Computed values

Crystal; Symmetry; System; Method; Remark; Result; measured
In2TeSe; R3m; -3% biaxial strain in the (0001) plane; PBE+D3(BJ); -; volume per atom 31 A^3/atom; -
Mn2TiO4; Fd-3m; at 10 GPa; DFT (PBEsol); -; net spin moment 1.4 μB/atom; Mn2TiO4 (β, Fd-3m) at ambient pressure: saturation moment per atom = 0.071 μB
CaV2O6; C2/m; -; HSE06 hybrid DFT; -; computed VBM–CBM gap 4.5 eV; -
chalcopyrite BeSnAs2; I-42d; +1% uniaxial strain along [110]; DFT (PBEsol); -; lowest zone-center optical phonon frequency (negative if imaginary) 75.88 1/cm; -
SnSi2O6; C222; at 2.5 GPa; PBE0@PBE; -; computed smallest direct gap 5.855 eV; -
TaTi3Si4; Pmmm; biaxially strained by +1.6% in the (001) plane, cell otherwise fixed; DFT-LDA; -; "mean density of states in a window of roughly ±0.2 eV centred on EF 0.614 states/eV per atom; E(ε) − E(0) 6.656 meV/atom; direction-averaged in-plane stress σip (positive for tension) 4.637 GPa"; -
Cr3PtN; Pm-3m; -; DFT (PBEsol); -; volume per atom 11 A^3/atom; -
ordered W0.5Mo0.5O2; Cm; at 4 GPa; GW (G₀W₀@PBE); -; computed smallest direct gap 2.093 eV; -
ordered Zr0.75Ti0.25O2; P-43m; -; GW (G₀W₀@PBEsol); -; computed smallest direct gap 5.343 eV; -
La2FeAlO6; Fm-3m; -; DFT (PBEsol); doubtful: the run may have ended in a false, metastable or unconverged electronic or spin state; ΔHf -2.9 eV atom⁻¹; -
Pd5NiGe3; Amm2; uniaxially strained by +2.4% along [010]; DFT (PBEsol); -; "unit-cell edge length a 3.335 angstrom; lattice parameter b 11.69 angstrom; c 6.586 angstrom; theoretical density 10.46 g/cm3; mean nearest-neighbor separation 2.466 angstrom; minimum distance from Ge to its nearest neighbors 2.380 angstrom"; -
MoSeTe; P-6m2; +2% biaxial strain in the (0001) plane; DFT-LDA; -; "E(ε) − E(0) 9.754 meV/atom; direction-averaged in-plane stress σip (positive for tension) 3.744 GPa"; -